r2SCAN predicts that an O atom (bonded to 2 In, 1 Ga and 1 Zn; 2.95 Å from the defect) at an O vacancy holding one H (charge -1; as H on metal; the missing O was bonded to 3 In; nearest metals In at 1.6 Å, In at 2.1 Å, In at 2.2 Å, Ga at 2.9 Å and Ga at 3.5 Å) in a-InGaZnO4 model prepared by cooling at 3 K/ps (remark: such values missed their lab check; a learned potential made the glass; metals trap two of the electrons, and in HSE06 such forms are almost never as stable as charge +1) has a C_Q(¹⁷O) of -2.04 MHz and an EFG tensor asymmetry of 0.30.
harmonic transition-state theory on optB88-vdW//rev-vdW-DF2 predicts that the reaction C2H5* → CH3* + CH2* on Al-terminated Al3Ti(110) (remark: the same calculation in rev-vdW-DF2 missed its lab check on barriers) has a 200 °C forward rate constant, log10(k/s⁻¹) of -4.1, a 300 °C forward rate constant, log10(k/s⁻¹) of -1.1, a 400 °C forward rate constant, log10(k/s⁻¹) of 1.0 and a log10 of the reverse rate constant in s⁻¹ at 300 °C, per site at unit coverages of -1.8.
LAK on r2SCAN geometries gives an In atom (neighbours O at 2.10, 2.12, 2.13, 2.20 and 2.23 Å; nearest metal Zn at 2.87 Å; 2.47 Å from the defect) at interstitial H (charge +1; as a hydroxyl; nearest metals In at 2.5 Å, Zn at 2.6 Å, In at 2.8 Å, In at 2.8 Å and Zn at 2.8 Å) in amorphous In-Ga-Zn oxide (In:Ga:Zn = 3:1:1) (remark: such values missed their lab check, which had only other elements; a learned potential made the glass; includes a lasting rearrangement of the glass) an indium-115 quadrupolar coupling C_Q of 309 MHz and an EFG tensor asymmetry of 0.36.
transition-state theory on r2SCAN+rVV10 gives the reaction [C4H7O2]* + Hf(NMe2)4 → NMe2* + [C4H7O2]Hf(NMe2)3 (Hf(NMe2)4 = tetrakis(dimethylamido)hafnium) at a full inhibitor layer of butanoic acid (bound by nPrCOOH + OH* → C4H7O2* + H2O; 3.4 per nm²), less one molecule per cell, on amorphous SiO2 with 4.1×10¹⁴ OH/cm² (cell footprint 1.45 nm², gas pressure set to 10 Pa) (remark: not checked against measurements; a higher saddle may lie on the way; an unconfirmed saddle; one patch of a glass that a learned potential made; the by-product is still bonded; the slab has a lower form; with estimated vibrations) a lg(r_net / s⁻¹) per site, competing pathways excluded, T = 150 °C of -9.1, a lg(r_net / s⁻¹) per site, competing pathways excluded, T = 250 °C of -8.4 and a lg(r_net / s⁻¹) per site, competing pathways excluded, T = 350 °C of -7.9.
transition-state theory on HSE06-D3(BJ)//r2SCAN+rVV10 predicts that the reaction H* + H* → H2(g) (recombinative desorption) at two neighbouring top atoms (C-H and C-H) on H-covered 4H-SiC(000-1) (0.98 nm² cell) (remark: r2SCAN+rVV10 missed its lab check on barriers; a spin crossing wasn't calculated) has a lg(k/s⁻¹) at 1100 °C of -2.3, a lg(k/s⁻¹) at 1350 °C of 0.3 and a lg(k/s⁻¹) at 1600 °C of 2.2.
r2SCAN gives Mg-doped tetragonal (P42/nmc) Hf0.5Zr0.5O2 with Mg on 3.12% of cation sites and compensating vacancies on 1.56% of O sites (Zr16Hf15MgO63 SQS supercell, one configuration, matched to the polar phase's (111) plane at -3% biaxial strain, own lowest-energy orientation) (remark: not checked against measurements; the tetragonal cell is distorted, and is tetragonal only on average) a ⟨ε_∞⟩ of 4.68.
transition-state theory on optB88-vdW//r2SCAN+rVV10 predicts that the reaction C6H13S* → C6H13* + S* at a full inhibitor layer of hexanethiol (bound by HexSH → C6H13S* + ½ H2; 6.1 per nm²) on clean copper (111) surface (1.48 nm² surface unit cell) (remark: r2SCAN+rVV10 missed its lab check on layers' densities and losses; the products may lie far above their lowest places) has a log10 of the rate constant of the reverse reaction in s⁻¹ at 250 °C of 11.9.
PBEsol predicts that Al6Re in Cmcm, no. 63 (remark: not checked against measurements) has a Schottky formation energy per f.u. (isolated vacancies) of 8.67 eV, an E_f of an antisite pair at infinite separation of 3.07 eV, an E_FP(Al) for a non-interacting vacancy and interstitial of 2.60 eV and an E_FP(Re) for a non-interacting vacancy and interstitial of 3.93 eV.
r2SCAN gives an In atom (bonded to 5 O; 2.73 Å from the defect) at interstitial H (charge -1; as H on metal; nearest metals Zn at 1.7 Å, In at 1.8 Å, In at 2.7 Å, Zn at 3.3 Å and In at 3.4 Å) in amorphous In-Ga-Zn-O (In:Ga:Zn = 1:3:6) (remark: not checked against measurements; a learned potential made the glass; usually not the lowest form at this charge; without the cell's charged background, about 0.2 eV higher per unit of positive charge; with the core hole its sign may differ) an In 1s XPS binding energy shift (initial-state approximation) referenced to the mean of all In sites in the defect-free film of -0.28 eV and an initial-state ΔBE(In 1s) vs. the same atom without the defect of -0.22 eV.
transition-state theory on ωB97M(2)//PBE0-D3(BJ) with Lindemann falloff predicts that the gas-phase reaction SiI3N(C(CH3)(NCH3))(CH3) → CH3NC(CH3)NCH2 + SiHI3 (remark: the same calculation in ωB97M-V missed its lab check on main-group rates) has a common logarithm of the gas-phase rate coefficient in s⁻¹ at 300 °C, N2 pressure 100 Pa of -9.7.
HSE06 predicts that amorphous indium zinc oxide (In:Zn = 1:2 in atomic ratio) with interstitial hydrogen (remark: a learned potential made the glass; not checked against measurements; in r2SCAN it would probably ionise first at some sites; a larger cell would probably lower r2SCAN's barrier at some sites) has a SD over sites of the lowest one-hop barrier, H moving among the metal atoms, q = -1 of 0.36 eV.
harmonic transition-state theory on optB88-vdW//rev-vdW-DF2 gives the reaction CH3Cl* → CH3* + Cl* on W(110) (remark: the same calculation in rev-vdW-DF2 missed its lab check on barriers; a structure isn't fully relaxed) a 200 °C forward rate constant, log10(k/s⁻¹) of 10.2, a 300 °C forward rate constant, log10(k/s⁻¹) of 10.7, a 400 °C forward rate constant, log10(k/s⁻¹) of 11.1, a log10 of the reverse rate constant in s⁻¹ at 300 °C, per site at unit coverages of -8.7 and a log10 of the reaction probability per gas-surface collision at 300 °C of 0.0.
HSE06 on r2SCAN geometries gives an O atom (bonded to 2 In and 2 Zn; 3.45 Å from the defect) at interstitial H (charge +1; as a hydroxyl; nearest metals Zn at 2.7 Å, In at 2.7 Å, In at 2.9 Å, Zn at 3.0 Å and In at 3.2 Å) in amorphous In-Zn mixed oxide with a molar In-to-Zn ratio of 2:1 (remark: such values missed their lab check; a learned potential made the glass) a C_Q(¹⁷O) of 3.49 MHz.
rev-vdW-DF2 gives an ordered monolayer of the thiol C11H22S (R-SH → RS* + ½ H2, R = undec-10-enyl) on bare Ru(0001) substrate (5.29 molecules per square nanometre, with 1 in the computational cell) a n(gauche) for the tail bonds of 0 per cell, an average number of bonds formed with the substrate of 3 per molecule and a mean S_ads–Ru_surf bond length of 2.34 Å.
r2SCAN on r2SCAN+rVV10 geometries predicts that a surface O atom (bonded to 3 Al, and to W of the adsorbate; 0.1 Å below the adsorbate-free surface's top heavy atom) beside intact adsorbed W(NtBu)2(NMe2)2 on pristine (0001) facet of α-phase Al2O3 (adsorbed at a surface density of 0.73 × 10¹⁴ per cm²) has a ground-state q_Bader(O) of -1.63 e and a Bader charge on core-ionised O, counting the hole's positive charge of -0.94 e.
r2SCAN predicts that a Ga atom (bonded to 4 O; 3.06 Å from the defect) at an O vacancy holding two H (charge +2; as one H on metal and a hydroxyl; the missing O was bonded to 2 Ga and 1 Zn; nearest metals Ga at 1.7 Å, Zn at 1.9 Å, Ga at 2.5 Å, Ga at 3.1 Å and In at 3.5 Å) in amorphous In-Ga-Zn-O (In:Ga:Zn = 1:3:2) (remark: not checked against measurements; a learned potential made the glass; without the cell's charged background, about 0.2 eV higher per unit of positive charge; with the core hole its sign may differ) has a Ga 1s XPS binding energy shift (initial-state approximation) referenced to the mean of all Ga sites in the defect-free film of -0.21 eV and an initial-state ΔBE(Ga 1s) vs. the same atom without the defect of -0.12 eV.
r2SCAN gives the vacancy-vacancy pair (V(O)–V(Zr)) in ordered Hf0.5Zr0.5O2 in Pc, no. 7 (polar orthorhombic phase, Hf and Zr in alternate (001) planes, charge -2, on the O site with 2 Zr at 2.04 to 2.16 Å and 1 Hf at 2.13 Å, atom: Hf with 6 O at 2.00 to 2.16 Å, 2.3 Å from the defect) a Hf Bader charge q (ground state) of 2.61 e and a defect-induced change in the Bader charge on hafnium of -0.05 e.
r2SCAN+rVV10 gives the band of the antisymmetric N-H stretch of weakly hydrogen-bonded NH2 bonded to Al (4 modes per cell) at the reacting site before the step N-H* + Hf(NMe2)4 → N-Hf(NMe2)3* + HNMe2 on AlN(10-10), with one NH2 on each top Al and one H on each top N (0.9 nm² cell) (remark: rough for a hydrogen-bonded group) an anharmonic wavenumber ν̃_anh (Morse approximation) of 3395 cm⁻¹.
r2SCAN gives Mn at the Σ5 (310)[001] symmetric tilt grain boundary in bcc Mo (one solute atom per 0.78 nm²) (remark: only its sign was checked against measurements) a Rice-Wang strengthening energy per solute atom (positive = strengthening, negative = embrittling), solute in its most stable site on either fracture surface of -1.00 eV and a Δ(2γ_int), solute at its most stable site on either fracture surface of -0.20 J m-2.
rev-vdW-DF2 predicts that CH3CHI_ads on rhodium (111) (remark: this method missed its lab check; some starts fell apart, so it may be short-lived) has a ΔE_f (vs. CH4(g), HI(g), H2(g)) of 1.95 eV.
r2SCAN+SOC + Boltzmann transport with a constant relaxation time predicts that Zr5AlSb3 in P6_3/mcm, no. 193 (at the r2SCAN equilibrium geometry) (remark: the same calculation in r2SCAN missed its lab check on Hall coefficients for a constant mean free path) has an ordinary R_H at 295 K (H ∥ a, low-field limit, negative if electron-like) of -1.80 ×10⁻¹⁰ m³/C, a R_H (ordinary, B → 0, B ∥ c, T = 295 K, negative if electron-like) of -11.6 ×10⁻¹⁰ m³/C and an orientation-averaged normal Hall coefficient at 295 K (low field, negative for n-type conduction) of -5.08 ×10⁻¹⁰ m³/C.
ωB97M-V/SMD//B3LYP-D4 gives the aqueous cleavage of the Ge-H bond of GeH(GeH3)2-H (a cluster model of germanium) by HF2⁻ with NH4⁺ (3 further explicit waters, etchant at 1 mol/L, its parts already together, direct path with no adduct) (remark: this method missed its lab check) a ΔE_elec of the reactant complex vs. separated reactants of -32.2 kJ mol⁻¹, an electronic energy of the transition state relative to the separated reactants (2 Ge-F bonds form, Ge-H breaks and H transfer) of 82.7 kJ/mol and a ΔE_elec of the product complex vs. separated reactants of -16.3 kJ mol⁻¹.
r2SCAN+rVV10 on rev-vdW-DF2 geometries predicts that an ordered monolayer of the thiol C4H10S (R-SH → RS* + ½ H2, R = butyl) on bare Pt(111) substrate (remark: this kind of calculation missed its lab check) has a grafting density giving the lowest per-molecule energy (of 3.75, 4.28 and 5) of 3.75 molecules/nm².
HSE06 on r2SCAN geometries predicts that an O atom (bonded to 1 In, 1 Ga and 2 Zn; 3.54 Å from the defect) at an O vacancy (charge +2; the missing O was bonded to 3 Ga; nearest metals Ga at 2.0 Å, Ga at 2.1 Å, Ga at 2.2 Å, Ga at 2.9 Å and Ga at 3.5 Å) in amorphous In-Ga-Zn-O (In:Ga:Zn = 1:4:1) (remark: such values missed their lab check; a learned potential made the glass; includes a lasting rearrangement of the glass) has a C_Q(¹⁷O) of -2.21 MHz.
r2SCAN on HSE06 geometries predicts that substitutional Sc (Sc(Si)) in c-silicon (charge 0, spin 1/2, about Cs symmetry, nucleus: Si with 4 Si at 2.35 to 2.36 Å, 7.19 Å from the atom with the most spin) (remark: sensitive to the k-mesh) has a N↑ − N↓ in the atom's Voronoi cell of 0.009 electrons.
HSE06 gives Y3Au2 in P4/mbm, no. 127 (at the r2SCAN equilibrium geometry) a specific Sharvin conductance, (001) plane of 0.337 ×10¹⁵ S/m², a specific Sharvin conductance, (100) plane of 0.271 ×10¹⁵ S/m², a specific Sharvin conductance, (110) plane of 0.257 ×10¹⁵ S/m², a specific Sharvin conductance, (101) plane of 0.331 ×10¹⁵ S/m² and a specific Sharvin conductance, (111) plane of 0.322 ×10¹⁵ S/m².
RPBE on r2SCAN+rVV10 geometries gives one Mg atom on free-standing monolayer h-BN with a four-atom hole (one N and its three neighbours) whose 6 rim atoms are replaced by O (remark: the same calculation in r2SCAN+rVV10 missed its lab check; the saddle is unconfirmed) an E_TS (through-sheet penetration, free atom = 0) of 1.35 eV and an energy at the top of the pass-through path measured from the adatom state on the pristine monolayer of 1.30 eV.
LC-ωPBE-D3(BJ)/SMD//B3LYP-D4 predicts that the H3O⁺-assisted cleavage of the Si–N bond of Si(NH2)2F-NHSiH3 (a Si3N4 model cluster) by H3PO4 in water (explicit solvation by 3 extra waters, 1 molar etchant in preassociated form, associative channel) (remark: this method missed its lab check; the change with temperature is unreliable; probably overstates the barrier, as another protonated group would leave first; ωB97M-V's Si-N barriers are far below those from measured etch rates) has a log10 of the Eyring rate constant per bond (s⁻¹) at 80 °C and 1 M preassociated etchant of 5.4 and a log10 of the Eyring rate constant per bond (s⁻¹) at 160 °C and 1 M preassociated etchant of 6.9.
RPBE + transition-state theory with a kT/h prefactor gives a Si DB (SiO2≡Si•) near the SiO2/strained Si0.75Ge0.25(110) interface (Si0.75Ge0.25 lattice-matched to Si) (1.4 Å into the amorphous SiO2 from interface 1, total charge 0, reaction: Si• + HF → Si-F + H) (remark: one path at one site in one model; not checked against measurements) a log10 of the zero-point-energy-corrected forward reaction frequency in Hz (s⁻¹) at 125 °C of 6.2, a log10 of the zero-point-energy-corrected forward reaction frequency in Hz (s⁻¹) at 400 °C of 9.1, a base-10 logarithm of the reverse rate constant (s⁻¹) including zero-point energy at 125 °C of -7.8 and a base-10 logarithm of the reverse rate constant (s⁻¹) including zero-point energy at 400 °C of 0.9.
r2SCAN-D4//ωB97X-D3(BJ) gives dissociative electron ionisation of an isolated AlHBr molecule into AlH⁺, atomic bromine and 2 outgoing electrons (remark: not checked against measurements) a thermodynamic threshold (T = 0 K) of 11.36 eV.
B3LYP-D4/C-PCM with no outer waters gives [Au(C3H4N2)(OH)](aq) (linear, singlet, ligand bound by 1 ring N, protonated at ring N; ligand, in any protonation state: imidazole) a r(Au–N_ring) of 2.030 Å and an Au–OH bond length of 2.013 Å.
optB88-vdW//rev-vdW-DF2 predicts that CH2CO_ads on iridium (111) (remark: the same calculation in rev-vdW-DF2 missed its lab check) has an adsorption energy (negative values indicate binding) of -1.75 eV and a ΔE_f (vs. CH4(g), H2O(g), H2(g)) of 2.03 eV.